Computed values

formula	method	ΔE_ads(O, θ = 1/4 ML) [eV]	adsorption energy of oxygen on increasing the coverage from 1/4 to 1/2 ML [eV]	oxygen adsorption energy for the coverage step from 1/2 to 1 ML [eV]	ν(O–surface) at 1/4 ML coverage [cm-1]
O on Co–Ni–Co(0001) under +1% strain	PET-MAD (a learned potential)	-4.30	-3.57	-2.39	544